## gaseous MnCp(CO)(SMe2), name: carbonyl(cyclopentadienyl)(dimethyl sulfide)manganese
ωB97X-D3(BJ) results
stockholder (Hirshfeld) charge on Mn: 0.03 e
total Hirshfeld charge of the cyclopentadienyl group: -0.09 e
CO ligand charge (Hirshfeld): -0.19 e
q_Hirshfeld(SMe₂): 0.25 e
Hirshfeld spin on Mn: 2.02
Hirshfeld α − β electron population of the cyclopentadienyl ligand: 0.07